Q: What does transition-state theory on optB88-vdW//r2SCAN+rVV10 (no better than guessing on published processes) give for the initial uptake of bis(ethylcyclopentadienyl)ruthenium after the inhibitor acetylacetone (enol) (100 Pa; a full layer wherever it stays) on pristine Ru(0001) compared to a-TiO2 with a surface OH density of 4.1 per nm² (under 10 Pa of precursor) (remark: r2SCAN+rVV10 missed its lab check on sticking probabilities; first steps on ideal surfaces, not a film's selectivity; one patch of a glass that a learned potential made; the limits are for a further step that takes 1 s or no time; this approach missed its lab check on selectivity; uptake on Ru(0001) is rough)?
A: The lower limit of log10 of the uptake rate on Ru(0001) over that on TiO2 (150 °C) is -2.8 and the upper limit of log10 of the uptake rate on Ru(0001) over that on TiO2 (150 °C) is 20.6.